r²SCAN+rVV10 run on orthorhombic AlYO₃ finished: lattice thermal conductivity in its best direction at 300 K by the Boltzmann equation in r2SCAN = 13.01 W/(m K), rise in the lattice thermal conductivity in r2SCAN with dispersion forces at 300 K with one isotope of each element = 0.27 %
DFT-r2SCAN run on CdZn4Se4S [I-4], temperature: 300 finished: lattice thermal conductivity in its best direction at 300 K by the Boltzmann equation in r2SCAN = 7.75 W/(m K), mean lattice thermal conductivity with one isotope of each element at 300 K by the Boltzmann equation in r2SCAN = 7.84 W/(m K), share of the heat-carrying phonons' scattering that is by four-phonon collisions at 300 K by the Boltzmann equation in r2SCAN = 12.1 %, free path beyond which half of the heat is carried at 300 K by the Boltzmann equation in r2SCAN = 204.4 nm, lattice thermal conductivity along a at 300 K by the Boltzmann equation in r2SCAN = 7.75 W/(m K), lattice thermal conductivity along b at 300 K by the Boltzmann equation in r2SCAN = 7.75 W/(m K)